* Fe3Al2Si in P63/mmc: GGA-PBEsol density of electronic states g(E) within roughly 0.4 eV on either side of the Fermi level 0.620 states/eV per atom, DOS spin polarization near E_F -34.95 %, VRH shear modulus G 94.76 GPa, VRH Young's modulus 243.6 GPa, stiffness matrix element C11 335.2 GPa, stiffness matrix element C12 122.6 GPa
* ScZn2Ga2 in I4/mmm, (100) surface, 3.9 Å film: GGA-PBEsol density of electronic states g(E) within roughly 0.2 eV on either side of the Fermi level 0.564 states/eV per atom
* TiMo6 in Fmmm, (100) surface, 4.7 Å film: HSE06 density of electronic states g(E) within roughly 0.2 eV on either side of the Fermi level 0.559 states/eV per atom
* YCo₂SiP in No. 107, substitutional Fe on the Co site (Fe_Co), substituted fraction x = 1/10: GGA-PBEsol substitution energy E_sub 0.07 eV
* α-Cr: LDA density of electronic states g(E) within roughly 0.2 eV on either side of the Fermi level 0.730 states/eV per atom, mean magnitude of the group velocity on the Fermi surface 5.250 10⁵ m/s
* rock-salt ThC in No. 225: rev-vdW-DF2 density of electronic states g(E) within roughly 0.2 eV on either side of the Fermi level 0.475 states/eV per atom, mean magnitude of the group velocity on the Fermi surface 3.997 10⁵ m/s
* Sr₂ScRuO₆ in No. 148, neutral Sc-on-Sr antisite (Sc_Sr), supercell of 30 atoms: HSEsol (remark: not the ground state; doubtful) theoretical largest energy gap near the Fermi level 1.449 eV
* Pt₂S₃Se in No. 10, nanosheet, 2L: rVV10 cleaving energy 0.50 J/m^2
* V₁₁Fe in No. 12, neutral vanadium vacancy (Vac_V) (site 4 of 5), 24-atom simulation cell, Fe-rich chemical potentials: r²SCAN energy of formation 3.25 eV
* MoN in No. 156, substitutional Co on the Mo site (Co_Mo), substituted fraction x = 1/18: GGA-PBEsol substitution energy E_sub 0.56 eV
* InGaSTe in No. 160: rVV10 lowest zone-center optical phonon frequency (negative if imaginary) 43.53 cm^-1
* WAl₄ in No. 8, substitutional Pb on the Al site (Pb_Al) (site 4 of 7), substituted fraction x = 1/24: GGA-PBEsol density of electronic states g(E) within roughly 0.4 eV on either side of the Fermi level 0.270 states/eV per atom